Calculations on Hf4CoAg (#123) with HSE06 hybrid DFT yield a magnetic moment of 0.20 Bohr magnetons per atom.

Calculations on Ni-site Co (Co_Ni) in ScRhNiZn (#216) (substituted fraction x = 1/8) with DFT (PBEsol) yield a substitutional energy of 0.24 eV.

Calculations on YGaGe (#156) with HSE06 hybrid DFT yield a near-Fermi-level density of states (DOS, window half-width ≈ 0.2 eV) of 0.139 states/eV per atom.

Calculations on Rh2In5 (110) (#12) (11.1 Å thick film) with r2SCAN meta-GGA yield a calculated electronic band gap of 0.00 eV.